a (101̄0)-oriented hexagonal Ni₆Si₂B surface (space group P6̄2m, #189) (top layer Ni, then Si) was studied in DFT (r2SCAN), where its vacuum work function equals 5.0 eV.